Calculated properties

[hybrid DFT (HSE06)] diamond-cubic Ge (space group Fd-3m), In on Ge's site next to S on Ge's site, at the measured lattice, charge 0, spin 1/2, about C3v symmetry, nucleus: Ge with 4 Ge at 2.45 to 2.46 Å, 9.8 Å from the atom with the most spin, mean of 3 alike (remark: the cell is far too small for this state; sensitive to the k-mesh; rough, as it's sensitive to the k-mesh; the isotropic part lacks core polarization): principal ⁷³Ge hyperfine value (smallest in size) = -6.12 MHz, principal ⁷³Ge hyperfine value (middle in size) = -6.13 MHz, principal ⁷³Ge hyperfine value (largest in size) = -6.38 MHz
[HSE06 on r²SCAN geometries] amorphous InGaZnO_x (In/Ga/Zn molar ratio 5/1/3), O atom (bonded to 1 In and 3 Zn at 1.97 to 2.27 Å), quenched, defect-free, sample ID 5 (remark: such values missed their lab check; a learned potential made the glass): quadrupole coupling C_Q of ¹⁷O = -1.67 MHz
[PBEsol on HSE06 geometries] sapphire (alumina), Irᵢ center, charge 0, spin 1/2, about C1 symmetry, nucleus: O with 4 Al at 1.90 to 2.00 Å and 1 Ir at 2.48 Å, 2.48 Å from the atom with the most spin (remark: this charge is never the stable one): isotropic ¹⁷O hyperfine coupling a = -50.0 MHz, axial ¹⁷O hyperfine coupling b (A∥ = a + 2b) = -8.86 MHz, net spin on the atom (in its Voronoi cell) = 0.064 electrons
[DFT (r2SCAN)] additional tin atom in an amorphous SiBCN matrix containing 8% hydrogen, defect charge +2, energetically preferred site of each cell, arithmetic mean over cells (remark: the glass is a bond-switching model; the guest binds to a flaw of the glass in some cells): Bader charge of Sn = 1.24 e, net spin moment = 0.0 μB